Computed values

| compound | space group | system | functional | remark | result |
|---|---|---|---|---|---|
| GaNi$_4$Sc | F$\bar{4}$3m | manganese atom occupying a nickel lattice site, sublattice concentration 1/16 | LDA+SOC | - | density of states N(E) averaged over approximately E$_F$ ± 0.4 eV 0.771 states/eV per atom; total spin moment per cell 3.032 μB; max. atomic spin moment m$_s$ 2.430 μB; maximum absolute local orbital moment 0.021 μB |
| InNiCoSb | P2$_1$ | - | DFT-LDA | - | calculated band gap E$_g$ 0.0 eV |
| HfGe$_4$SiN$_8$ | R3m | - | DFT (PBEsol) | - | lattice constant a 5.899 Å; lattice parameter c 14.37 Å |
| BaZn2Al | R3m | (11-20) surface, 6.5 Å film | vdW-DF-cx | doubtful | density of states N(E) averaged over approximately E$_F$ ± 0.2 eV 0.714 states/eV per atom |